According to GGA-PBEsol, Pb2SnNb3O9 in P-3m1, trigonal (under biaxial strain of -1.6% in the (0001) plane) has a computed energy band gap of 0.0 eV. At the HSE03 level, MoSeTe in P-3m1 shows a computed energy band gap of 0.8 eV. According to DFT-LDA, AlB5N6 in Amm2, orthorhombic (6 GPa) has a computed energy band gap of 1.6 eV. In experiments on unstrained TiO2 (anatase, I41/amd), the band gap is 3.23 eV. At the HSE06 hybrid DFT level, TiO2 in P42/nmc (on the lattice of HfO2) shows a computed energy band gap of 3.2 eV. According to HSE06 hybrid DFT, MgNi4S8 in R-3m, rhombohedral has a computed energy band gap of 0.0 eV. At the r2SCAN meta-GGA level, Cd3BeS3Se in R3m, rhombohedral shows a computed energy band gap of 2.0 eV. According to HSE06@PBE, Ca2In2O5 in Ima2, orthorhombic (same cell size and shape as Sr2In2O5) (remark: doubtful: the cells may differ in a second way, such as a distortion that only some of them made, so their differences needn't come from the stated change) has a computed energy band gap of 2.1 eV. According to WC, LiSc2Ga2 in P4/mbm, tetragonal (under biaxial strain of -1.2% in the (100) plane) has a computed energy band gap of 0.0 eV. At the GW (G0W0@PBE) level, HfMoO5 in Pm, monoclinic shows a computed energy band gap of 1.8 eV. In the lab, RhTe2 (Pa-3) shows a band gap of 0 eV (pyrite type, a metal, no gap). At the DFT-LDA level, rhodium ditelluride (RhTe2) in Pa-3, cubic shows a computed energy band gap of 0.0 eV. According to HSEsol, LaY4N5 in R-3m, rhombohedral has a computed energy band gap of 0.9 eV. At the HSE06 hybrid DFT level, Mg4HfTiO8 in P222_1, orthorhombic (ε_biax = +2.4% in the (001) plane, all other strains zero) shows a computed energy band gap of 5.3 eV. When unstrained GaAs0.5Sb0.5 (alloy, F-43m) is measured, the band gap is 0.81 eV. At the mBJ level, Ga2AsSb in Pmc21 (-1% uniaxial strain along [100]) shows a computed energy band gap of 0.5 eV. According to DFT-LDA, CaBaTi2O6 in P4/mmm, tetragonal has a computed energy band gap of 1.7 eV. According to HSE06@PBE, Rb2KInF6 in Fm-3m, cubic (under biaxial strain of +1.2% in the (001) plane) has a computed energy band gap of 7.5 eV. At the HSE06@PBE level, a sheet of Ga4Te2SeS shows a computed energy band gap of 2.3 eV.